According to r²SCAN+rVV10, Mg3W4Se4S4Cl6 (P3) has an energy of formation of -1.4 eV per atom.